Q: What does HISS give for BaAlSnH(11-20) [P3m1] (4.6 Å thick layer)?
A: The calculated minimum direct band gap is 1.147 eV.

Q: What does r2SCAN meta-GGA give for the (11-20) surface of Ti4InBiN2 [P-6m2] (8.0 Å film)?
A: The calculated energy band gap is 0.00 eV.

Task: estimate the HSE06 hybrid DFT result for the (010) surface of RbI3 [Pnma] (13.1 Å film).
Answer: electron affinity (EA) 3.68 eV

Q: What does DFT (PBEsol) give for a neutral In-on-P antisite in In2GaP2As [P-3m1] (24-atom cell)?
A: The mean outward relaxation of the nearest neighbours around the defect is 0.208 angstrom and the displacement d_max of the most displaced host atom is 0.302 angstrom.

Task: estimate the r2SCAN meta-GGA result for the neutral Pd_i defect in Ba8Pd3Cu [R-3m] (24-atom host supercell, chemical potentials taken from the elemental phases).
Answer: energy of formation -1.04 eV

Task: estimate the HSEsol result for La3CoBi [I4/mcm].
Answer: DOS within ~0.4 eV of E_F 0.483 states/eV per atom

Task: estimate the r²SCAN+D3(BJ) result for Lu2CAt2 [P-3m1].
Answer: calculated minimum direct band gap 1.300 eV

Task: estimate the HSE06 hybrid DFT result for KBiSeTe(11-20) [R3m] (10.9 Å thick layer).
Answer: electron affinity (EA) 3.06 eV

Q: What does r2SCAN meta-GGA give for ZrGeO4(010) [P2_1/c] (4.7 Å thick layer)?
A: The IP is 7.81 eV.

Q: What does r2SCAN meta-GGA give for the (11-20) surface of La2CoSi [R3m] (6.1 Å film)?
A: The DOS within ~0.2 eV of E_F is 0.946 states/eV per atom.

Q: What does r2SCAN meta-GGA give for the Sb_Si defect in Sc2Rh5B2Si [P4/mbm] (substituted fraction x = 1/4)?
A: The lattice constant a is 9.120 angstrom, the c is 3.153 angstrom, the mean distance between the dopant and its 8 nearest neighbours is 2.678 angstrom and the relative change in mean atomic volume is 1.867 %.

Q: What does r2SCAN meta-GGA give for a neutral Ge-on-Te antisite in Cu2CdGeS2Te2 [Fmm2] (32-atom cell)?
A: The calculated HOMO-LUMO energy gap ΔE_HL is 0.061 eV.

Q: What does DFT (PBEsol) give for the (110) surface of CsZnInP2 [C2/m] (11.9 Å film)?
A: The IP is 3.19 eV.

Task: estimate the DFT (PBEsol) result for the (010) surface of SrNiF4 [Cmc21] (7.2 Å film) (remark: not the ground state).
Answer: electron affinity (EA) 4.75 eV

Task: estimate the HSE06 hybrid DFT result for the Mo_Nb defect in TaNb2C2 [R-3m] (substituted fraction x = 1/14).
Answer: substitutional energy 1.09 eV

Q: What does WC give for PdZn8 [I4/mmm]?
A: The DOS within ~0.4 eV of E_F is 0.257 states/eV per atom.

Q: What does optB88-vdW give for the Cd_Au defect in Au2ZnGa2 [P6_3/mmc] (substituted fraction x = 1/12)?
A: The DOS within ~0.4 eV of E_F is 0.353 states/eV per atom.

Q: What does PET-OMat-S (machine-learned potential) give for the (001) face of ferberite (FeWO4) (4.9 Å thick layer)?
A: The γ_surf is 0.87 J m⁻².

Task: estimate the HSE06 hybrid DFT result for Mo3B4 [Immm].
Answer: DOS within ~0.4 eV of E_F 0.343 states/eV per atom

Q: What does HLE16 give for K2BeO2(010) [P2_1/c] (11.5 Å thick layer)?
A: The electron affinity (EA) is 1.52 eV.

Q: What does r2SCAN meta-GGA give for the S_Te defect (site 1 of 2) in La8PtAs3Te4 [R-3m] (substituted fraction x = 1/8)?
A: The DOS within ~0.4 eV of E_F is 0.591 states/eV per atom.

Task: estimate the r2SCAN meta-GGA result for Ag2Rh2Pt5 [Imm2].
Answer: V/N 15.3 Å^3/atom

Q: What does DFT-LDA give for the Na_Ti defect (site 3 of 3) in Ti5Al2C3 MAX phase (substituted fraction x = 1/20)?
A: The DOS within ~0.4 eV of E_F is 0.428 states/eV per atom.

Task: estimate the r2SCAN meta-GGA result for Y2Ni2Ga(010) [Immm] (5.3 Å thick layer).
Answer: mean nearest-neighbour distance 2.502 angstrom, vertical distance between the film's topmost and bottommost nuclei 4.740 angstrom and minimum atomic pair distance r_min 2.199 angstrom

Q: What does DFT-LDA give for the Pb_Sn defect (next to 3 Au and 1 Sb) in Au2Sn2Sb [Cmc2_1] (substituted fraction x = 1/12) (remark: doubtful: it includes the strain energy of another functional's geometry)?
A: The substitutional energy is 0.18 eV.

Task: estimate the r2SCAN meta-GGA result for WPt12(001) [Im-3] (3.7 Å thick layer).
Answer: work function φ 5.36 eV

Task: estimate the HSE06 hybrid DFT result for Zn2SiO4 [I-42d].
Answer: strong-absorption onset (α = 10 μm⁻¹) 6.159 eV, reflectance at 589 nm 6.427 %, n at 589 nm 1.679, k at 589 nm 0.000, n at 193 nm 1.854 and k at 193 nm 0.172
As measured, Zn2SiO4 (willemite) has a refractive index of 1.691 (natural mineral).

Q: What does r²SCAN+SOC give for the neutral Hf_Cu defect (13-fold site) in Hf5Cu3 [P4/mmm] (32-atom supercell, Hf-rich conditions) (remark: doubtful: it includes the strain energy of another functional's geometry)?
A: The energy of formation is 1.33 eV.

Task: estimate the DFT-LDA result for a nanosheet of InGaS2Se [Cmc2_1] (2 monolayers).
Answer: IP 6.60 eV

Task: estimate the DFT (PBEsol) result for CoGa2Al6 [Immm].
Answer: lowest zone-center optical phonon frequency (negative if imaginary) 84.90 cm⁻¹

Q: What does r2SCAN meta-GGA give for a thin film exposing the (010) face of In5Ge (approximately 8 Å thick, with Al on the outermost In sites)?
A: The work function φ is 4.16 eV.

Task: estimate the DFT (PBEsol) result for LaNiAu2(001) [Cmcm] (7.5 Å thick layer).
Answer: DOS within ~0.2 eV of E_F 0.642 states/eV per atom